Simulation summary

With DD-PBE0 on HSE06 geometries, we obtain for the complex formed by substitutional Zn and the Co interstitial in diamond cubic Si (charge 0, spin 1/2, about Cs symmetry, nucleus: Si with 4 Si at 2.33 to 2.39 Å and 1 Co at 2.46 Å, 2.46 Å from the atom with the most spin) (remark: the ground state is unsure; may be spin-contaminated; the isotropic part lacks core polarization) an isotropic hyperfine constant a(²⁹Si) of -14.5 MHz and an anisotropic ²⁹Si hyperfine constant b (A∥ = a + 2b) of 2.94 MHz.
Calculations on a substitutional Mo impurity at the Si site in 4H-SiC (space group P6<sub>3</sub>mc) (4H polytype, charge 0, spin 1, on the quasi-cubic site of Si, about C3v symmetry, nucleus: Si with 4 C at 1.86 to 1.89 Å, 3.12 Å from the atom with the most spin, mean of 9 alike) with r²SCAN on HSE06 geometries (remark: the isotropic part lacks core polarization) yield an isotropic hyperfine constant a(²⁹Si) of -26.1 MHz and an anisotropic ²⁹Si hyperfine constant b (A∥ = a + 2b) of -1.53 MHz.
With PBEsol on HSE06 geometries, we obtain for the complex formed by a substitutional Ga impurity at the Hf site and a substitutional Si impurity at the Hf site in ordered Hf<sub>0.5</sub>Zr<sub>0.5</sub>O<sub>2</sub> (space group Pc) (polar orthorhombic phase, Hf and Zr in alternate (001) planes, charge 0, spin 1/2, about C1 symmetry, nucleus: Si with 6 O at 1.74 to 1.91 Å, part of the defect, 1.74 Å from the atom with the most spin) (remark: a lower, rearranged state exists; the isotropic part lacks core polarization) an isotropic hyperfine constant a(²⁹Si) of 27.7 MHz and an anisotropic ²⁹Si hyperfine constant b (A∥ = a + 2b) of -0.76 MHz.
Calculations on a substitutional vanadium impurity at the Si site in sinoite (Si<sub>2</sub>N<sub>2</sub>O) (charge -1, spin 1, about C1 symmetry, nucleus: Si with 1 O at 1.64 Å and 3 N at 1.67 to 1.74 Å, 3.0 Å from the atom with the most spin, mean of 2 alike) with hybrid DFT (HSE06) (remark: the isotropic part lacks core polarization) yield an isotropic hyperfine constant a(²⁹Si) of -12.0 MHz and an anisotropic ²⁹Si hyperfine constant b (A∥ = a + 2b) of -0.78 MHz.
Calculations on the complex formed by a substitutional P impurity at the Si site and a substitutional Y impurity at the Hf site in HfSiO<sub>4</sub> (space group I4<sub>1</sub>/amd) (charge +1, spin 1/2, about Cs symmetry, nucleus: Si with 4 O at 1.59 to 1.69 Å, 1.69 Å from the atom with the most spin) with hybrid DFT (HSE06) (remark: the isotropic part lacks core polarization) yield an isotropic hyperfine constant a(²⁹Si) of 27.5 MHz and an anisotropic ²⁹Si hyperfine constant b (A∥ = a + 2b) of 1.05 MHz.
With PBEsol on HSE06 geometries, we obtain for the Rh interstitial in β-Si<sub>3</sub>N<sub>4</sub> (space group P6<sub>3</sub>/m) (charge +2, spin 1/2, about Ci symmetry, nucleus: Si with 4 N at 1.72 to 1.80 Å, 3.45 Å from the atom with the most spin, mean of 2 alike) (remark: the isotropic part lacks core polarization) an isotropic hyperfine constant a(²⁹Si) of 0.92 MHz and an anisotropic ²⁹Si hyperfine constant b (A∥ = a + 2b) of -0.25 MHz.
With DD-PBE0 on HSE06 geometries, we obtain for the complex formed by a substitutional Sn impurity at the Ge site and a Si vacancy defect in zinc blende Si<sub>0.5</sub>Ge<sub>0.5</sub> (an ordered alloy, charge 0, spin 1, about C3v symmetry, nucleus: Si with 4 Ge at 2.40 Å, 6.09 Å from the atom with the most spin, mean of 6 alike) (remark: the ground state is unsure; probably depends on the cell's size; the isotropic part lacks core polarization) an isotropic hyperfine constant a(²⁹Si) of -2.48 MHz and an anisotropic ²⁹Si hyperfine constant b (A∥ = a + 2b) of -0.92 MHz.
With DD-PBE0 on HSE06 geometries, we obtain for Si on Al's site next to a vacancy of N in wurtzite AlN (space group P63mc) (charge -1, spin 1/2, about Cs symmetry, nucleus: Si with 3 N at 1.83 to 1.87 Å, part of the defect, 2.78 Å from the atom with the most spin) (remark: the isotropic part lacks core polarization) an isotropic hyperfine constant a(²⁹Si) of 20.7 MHz and an anisotropic ²⁹Si hyperfine constant b (A∥ = a + 2b) of -3.19 MHz.